Computed values

Q: What does HSE06 give for In4GaAlAs6 in Pm?
A: The theoretical largest energy gap near the Fermi level is 0.705 eV and the theoretical energy of the lowest unoccupied state relative to the highest occupied state is 0.705 eV.